DFT results

PbSi5 (P3m1) (ε_[0001] = -1.2%, uniaxial) was studied in DFT-LDA, where its density of states within about 0.2 eV of the Fermi level equals 0.149 states/eV per atom.
Within DFT (PBE), In4PAs2Sb (Amm2) (ε_[010] = +0.8%, uniaxial) is found to have a longest distance from In to its first shell of neighbours of 2.820 Å and a mean transverse strain of -0.218 %.
Within PET-OMAD-S (machine-learned potential), Ga3In2Sb2As3 (Imm2) is found to have a lowest optical phonon at the zone centre (negative if imaginary) of 33.65 cm⁻¹.
Li4Fe4As3Bi (P4mm) (-2.4% axial strain along [001] at fixed cross-section) was studied in DFT (PBEsol), where its density of states within about 0.4 eV of the Fermi level equals 0.653 states/eV per atom, its spin polarisation near the Fermi level equals -28.42 % and its largest spin moment on one atom equals 0.377 μB.
Within SCAN, Nb2TiCN2 (P3m1) (same cell size and shape as HfNb2CN2) is found to have a density of states within about 0.2 eV of the Fermi level of 0.474 states/eV per atom.
Within DFT (PBEsol), FeBi2ScO6 (R3) (shear strain of +6.75% between the [11-20] and [0001] directions) (remark: not the ground state) is found to have a mean distance to the nearest neighbour of 2.039 Å, a shortest distance from Bi to its first shell of neighbours of 2.232 Å and a longest distance from Bi to its first shell of neighbours of 2.596 Å.
CaBaPI (Pmm2) was studied in PET-OMAD-S (machine-learned potential) (remark: without LO-TO splitting), where its highest zone-center phonon equals 286 cm⁻¹.
AlRuAuPt (Pmmm) (at p = 9 GPa) was studied in DFT (PBE), where its density of states within about 0.2 eV of the Fermi level equals 0.820 states/eV per atom and its mean Fermi velocity equals 3.866 10⁵ m/s.
Within DFT (PBEsol), Mn3TeO6 (R3) is found to have a magnetic moment of 0.50 μB per atom.
SnSi3 (P-4m2) was studied in GW (G0W0@LDA), where its computed smallest direct gap equals 0.869 eV.
Ga4O (P-43m) was studied in rev-vdW-DF2, where its volume equals 17.9 Å³ per atom.
Within DFT (PBE), Sn2Ag3Pd3 (Pmm2) is found to have a lattice constant a of 4.736 Å, a lattice constant b of 5.927 Å, a lattice constant c of 5.054 Å, a density of 10.30 g/cm³, a mean distance to the nearest neighbour of 2.850 Å and a shortest distance from Sn to its first shell of neighbours of 2.836 Å.
Within DFT-LDA, wurtzite SiGe ((0001) biaxial strain, ε_∥ = +3.6%, ε_⊥ = 0) is found to have an energy relative to the unstrained cell of 34.30 meV/atom and a mean in-plane stress, positive in tension of 6.808 GPa.
TiPbSr2O6 (I4/m) was studied in DFT (r2SCAN) (remark: doubtful), where its hole mass (harmonic mean over directions) equals 2.226 m_e.
SiC (silicon carbide) (Pmm2) (ε_biax = +1.2% in the (010) plane) was studied in DFT (PBE) (remark: doubtful), where its energy relative to the unstrained cell equals 3.669 meV/atom.
Within DFT (PBEsol), YTlS2 (R-3m) is found to have a volume of 25.0 Å³ per atom.